| Compound | Symmetry | System | Theory | Remark | Result |
|---|---|---|---|---|---|
| Ni4Y2Ge3Si | P-4m2, tetragonal | Ge_Ni⁰ defect (site 1 of 3), 30 atoms/cell | PBEsol | - | N(E) within ~0.4 eV of E_F 0.443 states/eV per atom |
| Ge5Si9C2 | Pmm2, orthorhombic | - | HSE06 | - | N(E) within ~0.4 eV of E_F 0.011 states/eV per atom |
| InPd3Nb12 | Pmmm, orthorhombic | V_Nb⁰ defect (site 1 of 5), 32 atoms/cell | r2SCAN-L | - | N(E) within ~0.4 eV of E_F 1.060 states/eV per atom |
| InPdRhY | F-43m, cubic | - | N12 | - | N(E) within ~0.4 eV of E_F 0.631 states/eV per atom |
| BiSc2Te | R-3m, rhombohedral | - | PBEsol | - | N(E) within ~0.4 eV of E_F 0.558 states/eV per atom |
| Ru3V2 | I4/mmm, tetragonal | v_V⁰ defect, 25 atoms/cell | r2SCAN | - | N(E) within ~0.4 eV of E_F 0.730 states/eV per atom |
| gold(II) sulfate (AuSO4) | I-4, tetragonal | - | SOGGA | doubtful: the average over energy may be far from the value at the Fermi level itself, and can even change the other way | N(E) within ~0.4 eV of E_F 0.421 states/eV per atom |
| Fe3La2 | P-3m1, trigonal | Ru_Fe defect (6-fold site), 1 out of 18 | r2SCAN | - | N(E) within ~0.4 eV of E_F 0.973 states/eV per atom; spin polarization ratio near the Fermi energy -22.61 %; net μ_spin per cell 36.5 μ_B; max. atomic spin moment m_s 2.688 μ_B |